| formula | symmetry | system | method | remark | result |
|---|---|---|---|---|---|
| Mg3ZnO4 | P3m1 | (11-20) surface, 8.0 Å film | revPBE | - | ionisation energy 4.9 eV |
| In2S3 | P61 | gallium on the indium site (Ga_In) (5-fold site), substitution level 1/12 | DFT (LDA) | doubtful: it includes the strain energy of another functional's geometry | substitution energy -0.1 eV |